DFT results

DFT (PBEsol) gives Y3Sc6Tl2PbC3 (space group P4/mmm) a logarithmic average phonon frequency ω_log of 26.2 meV and a twice the first moment of the Eliashberg function α²F(ω) of 145 meV².
r2SCAN meta-GGA gives rutile TaO2 (space group No. 136) a magnetization M of 0.00 μB/atom.
self-consistent phonons (a learned potential corrected by r²SCAN+rVV10, on DFT's structure as the potential relaxed it when warm) predicts that KScTe2 (space group R-3m) (temperature: 300) has a lowest static phonon frequency in the supercell at 300 K (SCPH, r2SCAN-corrected potential) of 34 1/cm, a static-limit frequency of the lowest-lying mode that doubles the unit cell, from SCPH at 300 K with a machine-learned potential corrected to the r2SCAN level of 34 1/cm, a static SCPH frequency of the lowest zone-center optical mode at 300 K using an r2SCAN-corrected MLIP of 91 1/cm, a σ^A (300 K, SCPH, r²SCAN+rVV10-corrected ML potential) of 0.23, a volume at 300 K from SCPH with an r2SCAN-corrected machine-learned potential of 32.45 Å3/atom and a vibrational contribution to the free energy at 300 K by SCPH with an interatomic potential corrected to the r2SCAN level of -46.5 meV per atom.
r²SCAN, of the electrons alone predicts that β-BiI has an optical anisotropy Δn of 0.633 and a real part of the refractive index of 2.950.
a learned potential, quasi-harmonic to first order, on a structure that the potential relaxed and DFT didn't gives tetragonal Cu2Ir5SiB2 (space group No. 127) an α_L (directional avg., 300 K, ML potential) of 8.2 ppm/°C, a mean α_L (ML potential, 300–1000 K) of 8.9 ppm/°C, a thermodynamic Grüneisen parameter at 300 K computed with a machine-learned interatomic potential of 2.27, a (∂P/∂T)_V at 300 K from a machine-learned interatomic potential of 6.81 MPa/K, a linear thermal expansion coefficient along the a axis at 300 K from a machine-learning potential of 8.6 ppm/°C and a MLIP-predicted axial thermal expansion coefficient α_b at 300 K of 8.6 ppm/°C.
r2SCAN meta-GGA gives trigonal PdK2C2 (space group No. 164) a low-frequency dielectric constant of 9.9.
rev-vdW-DF2 gives alpha-HfNI a heat of formation of -1.52 eV per atom.
r²SCAN, from the Fermi surface gives orthorhombic ZrTe3 (space group No. 63) a directionally averaged Drude plasma energy of 4.61 eV.